DFT results

NaBC (P63/mmc), (11-20) face, 4.2 Å slab by HISS => ionization potential (IP) 3.60 eV
CsMo3S3 (P63/m), (0001) face, 4.4 Å slab by hybrid DFT (HSE06) => ionization potential (IP) 4.42 eV
SrLaCuSe3 (P21/m), (010) face, 10.3 Å slab by WC => ionization potential (IP) 4.82 eV
MgCu2Se2 (R-3m), (11-20) face, 11.7 Å slab by HSEsol => ionization potential (IP) 5.57 eV
BaZnGe (P63/mmc), (11-20) face, 4.4 Å slab by DFT (r2SCAN) => ionization potential (IP) 2.73 eV
MgTiO3 (P-1), (100) face, 5.0 Å slab by DFT (PBEsol) => ionization potential (IP) 5.85 eV
Fe2P2O7 (P21/c), (010) face, 9.8 Å slab by DFT (r2SCAN) => ionization potential (IP) 4.41 eV
In2Ga3P4As (Cm), (010) face, 4.0 Å slab by DFT (PBEsol) => ionization potential (IP) 5.42 eV
InAl4PAs4 (Cm), (010) face, 6.1 Å slab by DFT-LDA => ionization potential (IP) 5.43 eV
YbNiC2 (Amm2), (010) face, 4.5 Å slab by DFT-LDA (remark: 4f levels left out) => ionization potential (IP) 4.52 eV
Ga2GeTe (I-42d), (110) surface, 4.2 Å film by hybrid DFT (HSE06) => ionization potential (IP) 5.39 eV
AgIn2Te3I (Cm), (010) surface, 6.7 Å film by AM05 => ionization potential (IP) 4.82 eV